We ran Boltzmann equation in the hybrid HSE06 on LaEuAlO4 (space group I4mm, #107) (temperature: 300) (remark: without scattering by spins) and found that its average lattice thermal conductivity at 300 K from the Boltzmann transport equation (HSE06) is 8.89 W/(m K), its HSE06 lattice thermal conductivity along the least conductive direction at 300 K is 7.60 W/(m K) and its lattice thermal conductivity anisotropy κ_max/κ_min at 300 K (HSE06) is 1.26. When Hf3C2O (space group C2/m, #12) is calculated with r²SCAN, the ΔEf is -1.67 eV atom⁻¹. When BaRh5As3 (space group Cmcm, #63) is calculated with r²SCAN, the bulk modulus B is 148 GPa. We ran r²SCAN on Mn5PdS8 (space group C2/m) and found that its bulk modulus B is 76 GPa.